DFT results

Compound & Space group & Functional & DMC correction to the cohesive energy [eV/atom] \\
\hline
K$_{2}$S$_{3}$O$_{6}$ & Pnma, no. 62 & diffusion Monte Carlo on cohesion (with LDA's fixed nodes, against r²SCAN) & -0.12 \\
dimorphite (As$_{4}$S$_{3}$) & - & diffusion Monte Carlo on cohesion (with LDA's fixed nodes, against r²SCAN+rVV10) & -0.18 \\